Calculated properties

We ran GGA-PBEsol on In4AlP3As2 [Imm2] and found that its volume is 25 Å³/atom.

We ran r²SCAN on ordered Zn0.5Hg0.5Se [Cm] and found that its volume is 26 Å³/atom.